Simulation summary

| Formula | Space group | System | Theory | Remark | Result |
|---|---|---|---|---|---|
| amorphous indium gallium zinc oxide with an atomic ratio of In:Ga:Zn = 2:3:1 | - | O atom (bonded to 2 In and 1 Ga at 1.84 to 2.10 Å), undefected host, quenched structure no. 6 | HSE06 on r2SCAN geometries | such values missed their lab check; a learned potential made the glass | quadrupole coupling C_Q of ¹⁷O 5.49 MHz |
| monoclinic zirconia | P2₁/c, no. 14 | molybdenum atom occupying a zirconium lattice site, lowest-energy structure taken separately for each charge | r2SCAN | not checked against measurements | relaxation volume (charge +1, Fermi level at the valence band top) -5.3 Å³; relaxation volume (charge +1, Fermi level at the conduction band bottom) -5.2 Å³ |
| HCl* decomposition into Cl* and H* on the Si-terminated (10-12) surface of NbSi₂ precovered with 3.9 SiCl species per nm² | - | supercell area of 1.53 nm² | r2SCAN+rVV10//rev-vdW-DF2 | not checked against measurements | reaction energy (each species adsorbed separately) -0.98 eV |
| hafnium silicate model compound SiF₃-OHf(OH)₃ undergoing Si–O cleavage by H₃PO₄ in aqueous medium | - | 3 extra explicit H2O, [etchant] = 1 M, associative pathway | ωB97M-V/SMD//B3LYP-D4 | this method missed its lab check; the change with temperature is unreliable; the metal has fewer neighbors than in many solids, so may react far more easily than its film; the metal may hold too few waters; forms with a further bridge, which can be much lower, were left out | Gibbs energy barrier at 80 °C (largest rise from the reactants or any minimum reached first) 54.0 kJ/mol; log10 of the Eyring rate per bond in s⁻¹ (80 °C, 1 mol/L of etchant) 4.9; Gibbs energy barrier at 160 °C (largest rise from the reactants or any minimum reached first) 53.4 kJ/mol; log10 of the Eyring rate per bond in s⁻¹ (160 °C, 1 mol/L of etchant) 6.5 |